Calculations on F trapped at a vacancy of N in hexagonal NTa [#187] (6 Ta and 8 N around the fluorine atom) with r2SCAN yield a shortest F-Ta distance of 2.30 Å, a shortest F-N distance of 2.89 Å and a distance of F from the nearest ideal N site (a vacated one) of 0.00 Å.